Calculated properties

Crystal; Case; Theory; Remark; Quadrupole coupling C_Q of ⁶⁷Zn [MHz]
low-density amorphous InGaZnO4 (5.24 g/cm³); "Zn atom (bonded to 4 O; 3.96 Å from the defect) at an O vacancy holding one H (charge +1; as H on metal; the missing O was bonded to 2 Ga and 1 Zn; nearest metals Ga at 1.7 Å, Zn at 1.8 Å, Ga at 2.8 Å, Zn at 3.4 Å and Ga at 3.7 Å)"; HSE06 on r2SCAN geometries; "such values missed their lab check; a learned potential made the glass; the structure isn't a minimum in HSE06; includes a lasting rearrangement of the glass"; 22.3